DFT results

CsNa2CuO2 (I4/mmm), neutral vacant copper site, 30 atoms/cell | r2SCAN+D4 | net spin moment of the cell 1 μB | largest spin moment on one atom 0.143 μB
CoOsF6 (R-3), cobalt-site zinc, 1/4 substitution | PBEsol+SOC (remark: doubtful: the moment doesn't fit the electron count, so bands are partly filled on this k-mesh) | net spin moment of the cell 15.77 μB | largest spin moment on one atom 2.642 μB | largest orbital moment on one atom, in size 0.304 μB
Mg3Cd2Zn3S8 (Pm), magnesium-site antimony (site 3 of 3), 1/6 substitution | DFT (r2SCAN) | net spin moment of the cell 1 μB | largest spin moment on one atom 0.289 μB
RbZn4P3 (R-3m), neutral vacant phosphorus site (4-fold site), 32 atoms/cell | DFT (LDA) (remark: doubtful: the moment doesn't fit the electron count, so bands are partly filled on this k-mesh) | net spin moment of the cell 0.555 μB | largest spin moment on one atom 0.146 μB
tetragonal SrTiO3, strontium-site tantalum, 1/8 substitution | r2SCAN+rVV10 | net spin moment of the cell 3 μB
LiBi4Nb3O14 (C2/c), neutral vacant bismuth site (7-fold site), 44 atoms/cell | WC | net spin moment of the cell 1 μB | largest spin moment on one atom 0.175 μB
Ir7Co (Fm-3m), cobalt-site palladium, 1/4 substitution | DFT (r2SCAN) (remark: doubtful) | net spin moment of the cell 11.56 μB
Sr3SiO5 (P4/ncc), Sb substituting for Si, 1 in 4 | TASK | net spin moment of the cell 0.999 μB | largest spin moment on one atom 0.243 μB
TiAl2Cl8 (C2/c), neutral antisite aluminum on the titanium sublattice, 44 atoms/cell | r2SCAN+D3(BJ)-ATM | net spin moment of the cell 7 μB | largest spin moment on one atom 1.640 μB
B7P2As3Sb2 (R3m), boron-site nickel (next to 1 As and 3 P), 1/28 substitution | r2SCAN+rVV10 (remark: doubtful: the moment doesn't fit the electron count, so bands are partly filled on this k-mesh) | net spin moment of the cell 0.625 μB | largest spin moment on one atom 0.328 μB
SnCl2 (C2/m), neutral Cu interstitial, 27-atom cell | DFT (LDA) (remark: doubtful) | net spin moment of the cell 0.000 μB | largest spin moment on one atom 0.000 μB
KBr3 (R-3m), bromine-site tellurium (2-fold site), 1/24 substitution | r2SCAN+rVV10 | net spin moment of the cell 1 μB | largest spin moment on one atom 0.511 μB